{"formula": "AlCr₄AgS₈", "sg": "F4̄3m", "case": "neutral missing Cr atom, supercell of 28 atoms", "xc": "r2SCAN meta-GGA", "remark": "not the ground state", "mean radial displacement of the defect's first coordination shell (positive outward) [angstrom]": 0.082, "maximum displacement of a host atom from its unrelaxed position [angstrom]": 0.164}
{"formula": "SrAg2GaSn", "sg": "Imm2", "case": "(010) surface, 6.7 Å film", "xc": "r2SCAN meta-GGA", "mean nearest-neighbour (NN) spacing [angstrom]": 2.788, "slab thickness d between the centres of the outermost atoms [angstrom]": 5.201, "separation of the closest pair of atoms [angstrom]": 2.553}
{"formula": "NiGe", "sg": "P4/nmm", "case": "Fe at the Ni position, sublattice concentration 1/16", "xc": "rVV10", "DOS near EF (about ±0.4 eV) [states/eV per atom]": 0.309}
{"formula": "InHg₂AgS₄", "sg": "Cm", "case": "Cu at the Hg position (site 1 of 2), sublattice concentration 1/8", "xc": "DFT-LDA", "remark": "doubtful: it includes the strain energy of another functional's geometry", "substitution energy [eV]": 0.00}